Calculations on a 6-atom W cluster on the β-Si3N4(10-10) surface with NH2 and NH groups at 4.5 and 4.5 per nm², respectively (lowest-energy geometry found, no chemical reaction with the support) with rev-vdW-DF2 (remark: the same calculation in r2SCAN+rVV10 missed its lab check; rests on an intact structure that is metastable against reacting with the surface) yield a formation energy per atom with respect to bulk metal of 2.99 eV, an E_bind per atom, free-atom reference (positive = stable) of 5.74 eV, an energy to split into supported clusters of 4 and 2 atoms of 6.73 eV and an energy to split into supported clusters of 3 and 3 atoms of 7.05 eV. Calculations on Cu2/H-Si(111), with one H on every top Si atom (lowest-energy geometry found, no chemical reaction with the support) with r²SCAN+rVV10 (remark: this method missed its lab check; rests on an intact structure that is metastable against reacting with the surface) yield a formation energy per atom with respect to bulk metal of 2.07 eV and an E_bind per atom, free-atom reference (positive = stable) of 2.07 eV. With r²SCAN+rVV10, we obtain for a 6-atom Ir cluster on TiN(111), with a full layer of NH in the places of the next N (lowest form found, unreacted with the surface) (remark: this method missed its lab check; a larger cell may hold a lower, longer shape; an idealized termination) a formation energy per atom with respect to bulk metal of 2.95 eV and an E_bind per atom, free-atom reference (positive = stable) of 4.63 eV. With rev-vdW-DF2, we obtain for a 5-atom rhodium cluster on the α-cristobalite SiO2(101) surface functionalized with 4.9 Si-CH3 groups/nm² (lowest-energy geometry found, no chemical reaction with the support) (remark: the same calculation in r2SCAN+rVV10 missed its lab check; rests on an intact structure that is metastable against reacting with the surface) a formation energy per atom with respect to bulk metal of 2.79 eV, an E_bind per atom, free-atom reference (positive = stable) of 3.32 eV and an energy to split into supported clusters of 3 and 2 atoms of 4.25 eV. Calculations on a 6-atom Pd cluster on Co(0001) (lowest form found, unreacted with the surface) with r²SCAN+rVV10 (remark: this method missed its lab check; a larger cell may hold a lower, longer shape; this method wrongly makes the bulk metal magnetic) yield a formation energy per atom with respect to bulk metal of 0.08 eV. With PBEsol, we obtain for Pt_2/m-HfO2(-111) (clean surface) (lowest-energy geometry found, no chemical reaction with the support) (remark: the same calculation in r2SCAN+rVV10 missed its lab check; a lower structure may have been missed) a formation energy per atom with respect to bulk metal of 2.44 eV. With r²SCAN+rVV10, we obtain for a 6-atom W cluster on a free monolayer of MoS2, with one top S in 16 missing (lowest form found, unreacted with the surface) (remark: this method missed its lab check; the program warned about an electronic state) a formation energy per atom with respect to bulk metal of 2.86 eV and an E_bind per atom, free-atom reference (positive = stable) of 5.49 eV. With r²SCAN+rVV10, we obtain for Co3/4H-SiC(0001):H (one H on each top-layer Si) (lowest-energy motif found, surface reactions not excluded) (remark: this method missed its lab check; it reacts with the surface, and a lower structure may well be missing; the reference is hcp Co, though this method puts fcc lower) a formation energy per atom with respect to bulk metal of 1.91 eV. With r²SCAN+rVV10, we obtain for cobalt cluster (n = 2) on a bare GaN(10-10) substrate (lowest-energy geometry found, no chemical reaction with the support) (remark: this method missed its lab check; the reference is hcp Co, though this method puts fcc lower) a formation energy per atom with respect to bulk metal of 1.65 eV. With rev-vdW-DF2, we obtain for a 2-atom Ru cluster on bare InP(110) (lowest form found, including any reaction with the surface) (remark: the same calculation in r2SCAN+rVV10 missed its lab check; may include a change of the surface itself; an atom lies within the surface; it reacts with the surface, and a lower structure may well be missing) a formation energy per atom with respect to bulk metal of 1.34 eV and an E_bind per atom, free-atom reference (positive = stable) of 5.82 eV. Calculations on Pd4 cluster on Ru(0001) (lowest-energy geometry found, no chemical reaction with the support) with RPBE (remark: the same calculation in r2SCAN+rVV10 missed its lab check; a larger cell may hold a lower, longer shape; this method wrongly makes the bulk metal magnetic) yield a formation energy per atom with respect to bulk metal of -0.13 eV. Calculations on Ir6 cluster on Ti(0001) (lowest-energy geometry found, no chemical reaction with the support) with PBEsol (remark: the same calculation in r2SCAN+rVV10 missed its lab check; the program warned about an electronic state; the slab's magnetism may be an artefact) yield a formation energy per atom with respect to bulk metal of -0.81 eV, an E_bind per atom, free-atom reference (positive = stable) of 9.18 eV, an energy to split into supported clusters of 4 and 2 atoms of 0.13 eV and an energy to split into supported clusters of 3 and 3 atoms of 0.13 eV. Calculations on a 5-atom Ir cluster on monolayer MoSe2 (lowest form found, unreacted with the surface) with PBEsol (remark: the same calculation in r2SCAN+rVV10 missed its lab check) yield a formation energy per atom with respect to bulk metal of 3.08 eV and an E_bind per atom, free-atom reference (positive = stable) of 5.30 eV. With rev-vdW-DF2, we obtain for the Ru_5 cluster on α-Al2O3(0001) hydroxylated with 15.3 bridging OH per nm² (lowest-energy geometry found, no chemical reaction with the support) (remark: the same calculation in r2SCAN+rVV10 missed its lab check) a formation energy per atom with respect to bulk metal of 3.18 eV, an E_bind per atom, free-atom reference (positive = stable) of 3.98 eV and an energy to split into supported clusters of 3 and 2 atoms of 5.04 eV. With PBEsol, we obtain for a supported Co_2 cluster on a (2×1)-reconstructed Si0.5Ge0.5(100) slab with fully H-capped dimers (one H on each of the two atoms) (lowest-energy motif found, surface reactions not excluded) (remark: the same calculation in r2SCAN+rVV10 missed its lab check; it reacts with the surface, and a lower structure may well be missing) a formation energy per atom with respect to bulk metal of 1.10 eV and an E_bind per atom, free-atom reference (positive = stable) of 4.72 eV. With PBEsol, we obtain for iridium cluster (n = 3) on a bare RuO2(110) substrate (lowest-energy geometry found, no chemical reaction with the support) (remark: the same calculation in r2SCAN+rVV10 missed its lab check; the slab's magnetism may be an artefact) a formation energy per atom with respect to bulk metal of 2.50 eV and an E_bind per atom, free-atom reference (positive = stable) of 5.87 eV. Calculations on a 4-atom Co cluster on bare NiAl(110) (lowest form found, unreacted with the surface) with r²SCAN+rVV10 (remark: this method missed its lab check; the reference is hcp Co, though this method puts fcc lower) yield a formation energy per atom with respect to bulk metal of 1.04 eV. Calculations on Pd2 cluster on Mo(110) (lowest-energy geometry found, no chemical reaction with the support) with RPBE (remark: the same calculation in r2SCAN+rVV10 missed its lab check; this method wrongly makes the bulk metal magnetic) yield a formation energy per atom with respect to bulk metal of -0.69 eV. With RPBE, we obtain for a 5-atom Pd cluster on bare WC(0001), ending in W (lowest form found, unreacted with the surface) (remark: the same calculation in r2SCAN+rVV10 missed its lab check; a larger cell may hold a lower, longer shape; this method wrongly makes the bulk metal magnetic) a formation energy per atom with respect to bulk metal of -0.73 eV. With r²SCAN+rVV10, we obtain for a 2-atom Rh cluster on bare C54-TiSi2(001) (lowest-energy motif found, surface reactions not excluded) (remark: this method missed its lab check; it reacts with the surface, and a lower structure may well be missing; the thin slab distorts; the surface is metastable, as it has a lower form) a formation energy per atom with respect to bulk metal of -0.60 eV and an E_bind per atom, free-atom reference (positive = stable) of 6.39 eV. Calculations on Ag 4-mer on clean Ge(100) reconstructed p(2×2) with buckled dimers (lowest-energy geometry found, no chemical reaction with the support) with PBEsol (remark: the same calculation in r2SCAN+rVV10 missed its lab check) yield a formation energy per atom with respect to bulk metal of 0.46 eV, an E_bind per atom, free-atom reference (positive = stable) of 2.63 eV and an energy to split into supported clusters of 2 and 2 atoms of 0.61 eV. With r²SCAN+rVV10, we obtain for cobalt cluster (n = 3) on a bare MgO(100) substrate (lowest-energy geometry found, no chemical reaction with the support) (remark: this method missed its lab check; the reference is hcp Co, though this method puts fcc lower) a formation energy per atom with respect to bulk metal of 2.53 eV. Calculations on Pd3 cluster on Cu(100) (lowest-energy geometry found, no chemical reaction with the support) with r²SCAN+rVV10 (remark: this method missed its lab check; this method wrongly makes the bulk metal magnetic) yield a formation energy per atom with respect to bulk metal of 0.26 eV.